Crystal; Space group; Theory; Result
PdAg4Au7; P-1, #2; DFT (r2SCAN); maximum ρλ over the transport axes 15.9 ×10⁻¹⁶ Ω m²
NiFeF4; Pnc2; r2SCAN+U; "effective mass of electrons along the crystallographic a axis 8.5 m_e; electron effective mass along [001] 9.4 m_e; electron effective mass along b 11 m_e"